Computed values

At the vdW-DF-C09 level, BaIrRhO6 (No. 149) (at 8 GPa) (remark: doubtful: the average over energy may be far from the value at the Fermi level itself, and can even change the other way) shows a near-Fermi-level density of states (DOS, window half-width ≈ 0.2 eV) of 0.587 states/eV per atom.

At the r²SCAN level, HfV2SiC4 (No. 156) shows a near-Fermi-level density of states (DOS, window half-width ≈ 0.2 eV) of 0.541 states/eV per atom.

According to LDA, Ga3AlAsSb3 (No. 160) has a near-Fermi-level density of states (DOS, window half-width ≈ 0.2 eV) of 0.036 states/eV per atom.

According to SCAN+rVV10, A15 V3Si (Pm-3n) (-1% uniaxial strain along [110]) has a near-Fermi-level density of states (DOS, window half-width ≈ 0.2 eV) of 1.392 states/eV per atom.

According to GGA-PBEsol, La4SnSe3 (I4/mmm) (-0.75% uniaxial strain along [110]) has a near-Fermi-level density of states (DOS, window half-width ≈ 0.2 eV) of 0.442 states/eV per atom, a strain energy of 0.341 meV/atom and a longitudinal stress in uniaxial tension (+) or compression (−) of -0.493 GPa.

According to GGA-PBEsol, Ba2Pd3O5 (No. 65) (at 15 GPa) has a near-Fermi-level density of states (DOS, window half-width ≈ 0.2 eV) of 0.547 states/eV per atom.

According to HSE12, Hf2FeIn (No. 123) has a near-Fermi-level density of states (DOS, window half-width ≈ 0.2 eV) of 0.295 states/eV per atom, a spin polarization P close to the Fermi level of 24.67 % and a maximum site-projected spin moment of 2.138 μ_B.

At the TM level, UFe2Ge2 (I4/mmm) (+1% uniaxial strain along [001]) shows a near-Fermi-level density of states (DOS, window half-width ≈ 0.2 eV) of 0.857 states/eV per atom and a maximum site-projected spin moment of 0.000 μ_B.

At the GGA-PBEsol level, ThCr2Si2-type BaRh2As2 (+1% uniaxial strain along [001]) shows a near-Fermi-level density of states (DOS, window half-width ≈ 0.2 eV) of 0.625 states/eV per atom, a strain energy of 0.347 meV/atom and a longitudinal stress in uniaxial tension (+) or compression (−) of 0.683 GPa.

At the r²SCAN level, Nb6Cr2Sn (No. 44) (-3% biaxial strain in the (001) plane) shows a near-Fermi-level density of states (DOS, window half-width ≈ 0.2 eV) of 0.977 states/eV per atom, a strain energy of 26.05 meV/atom and a mean in-plane normal stress in the tension-positive convention of -8.045 GPa.

At the HISS level, BaAu2Si (No. 194) shows a near-Fermi-level density of states (DOS, window half-width ≈ 0.2 eV) of 0.320 states/eV per atom.

At the r²SCAN level, Fe2InO (No. 141) (remark: not the ground state) shows a near-Fermi-level density of states (DOS, window half-width ≈ 0.2 eV) of 0.412 states/eV per atom and a maximum site-projected spin moment of 2.797 μ_B.

According to HSE06, Ba2AlP2 (No. 36) (on the lattice of Ba2InP2) (remark: doubtful) has a near-Fermi-level density of states (DOS, window half-width ≈ 0.2 eV) of 0.236 states/eV per atom.

At the r²SCAN level, WV2CrN4 (No. 65) shows a near-Fermi-level density of states (DOS, window half-width ≈ 0.2 eV) of 0.451 states/eV per atom, a spin polarization P close to the Fermi level of 29.13 % and a maximum site-projected spin moment of 2.858 μ_B.

At the HSE06 level, Zr3TiC2Pb2 (No. 156) shows a near-Fermi-level density of states (DOS, window half-width ≈ 0.2 eV) of 0.370 states/eV per atom, a modulus of rigidity (Hill average) of 84.94 GPa, a polycrystalline Young's modulus (Hill) of 210.2 GPa, a single-crystal elastic constant C11 of 251.7 GPa, a single-crystal elastic constant C12 of 81.30 GPa and a single-crystal elastic constant C13 of 71.59 GPa.

At the GGA-PBEsol level, CoAgInBi (No. 31) shows a near-Fermi-level density of states (DOS, window half-width ≈ 0.2 eV) of 0.568 states/eV per atom.

At the LDA level, a freestanding sheet of WTiSeS3 shows a near-Fermi-level density of states (DOS, window half-width ≈ 0.2 eV) of 0.572 states/eV per atom.

At the WC level, W3Ru3AgAl (No. 25) shows a near-Fermi-level density of states (DOS, window half-width ≈ 0.2 eV) of 0.952 states/eV per atom.

According to OFR2, YCuZnGa2 (No. 107) has a near-Fermi-level density of states (DOS, window half-width ≈ 0.2 eV) of 0.375 states/eV per atom.

At the GGA-PBEsol level, Fe3As (No. 194) shows a near-Fermi-level density of states (DOS, window half-width ≈ 0.2 eV) of 0.983 states/eV per atom, a spin polarization P close to the Fermi level of -19.91 %, a modulus of rigidity (Hill average) of 41.06 GPa, a polycrystalline Young's modulus (Hill) of 112.2 GPa, a maximum site-projected spin moment of 2.045 μ_B and an energy relative to the Pm-3m phase of -24.25 meV/atom.

At the PBEsol+SOC level, MnBPb (P21/m) shows a near-Fermi-level density of states (DOS, window half-width ≈ 0.2 eV) of 0.764 states/eV per atom, a maximum site-projected spin moment of 3.154 μ_B and a maximum on-site orbital magnetic moment (absolute value) of 0.034 μ_B.

At the GGA-PBEsol level, CuAlO2 (No. 160) shows a near-Fermi-level density of states (DOS, window half-width ≈ 0.2 eV) of 0.364 states/eV per atom and a Fermi velocity averaged over the Fermi surface of 1.170 10⁵ m/s.

According to r²SCAN, La2PO2 (I4/mmm) has a near-Fermi-level density of states (DOS, window half-width ≈ 0.2 eV) of 0.246 states/eV per atom.

At the OFR2 level, BaSbAs (No. 11) (+1% uniaxial strain along [001]) (remark: doubtful) shows a near-Fermi-level density of states (DOS, window half-width ≈ 0.2 eV) of 0.317 states/eV per atom.

At the optPBE-vdW level, MgTiPt4Ga2 (No. 38) shows a near-Fermi-level density of states (DOS, window half-width ≈ 0.2 eV) of 0.476 states/eV per atom.

At the LDA level, TaSe2 (Fmm2) (+2% biaxial strain in the (010) plane, other dimensions held) shows a near-Fermi-level density of states (DOS, window half-width ≈ 0.2 eV) of 0.870 states/eV per atom and a Fermi velocity averaged over the Fermi surface of 2.527 10⁵ m/s.

According to PBEsol+D3(BJ), CdMgSTe (No. 119) has a near-Fermi-level density of states (DOS, window half-width ≈ 0.2 eV) of 0.123 states/eV per atom.

At the LDA level, AlB2-type NbB2 (No. 191) shows a near-Fermi-level density of states (DOS, window half-width ≈ 0.2 eV) of 0.322 states/eV per atom and a Fermi velocity averaged over the Fermi surface of 8.551 10⁵ m/s.

At the AM05 level, TaCo2Al5 (No. 139) shows a near-Fermi-level density of states (DOS, window half-width ≈ 0.2 eV) of 0.224 states/eV per atom.

According to LDA, Ir8Pt (No. 139) has a near-Fermi-level density of states (DOS, window half-width ≈ 0.2 eV) of 1.010 states/eV per atom.

According to HSEsol, Ti2Se (P63/mmc) has a near-Fermi-level density of states (DOS, window half-width ≈ 0.2 eV) of 0.413 states/eV per atom.

According to r²SCAN, Mn6SiGeC2 (No. 121) has a near-Fermi-level density of states (DOS, window half-width ≈ 0.2 eV) of 0.419 states/eV per atom, a spin polarization P close to the Fermi level of -12.93 % and a maximum site-projected spin moment of 3.139 μ_B.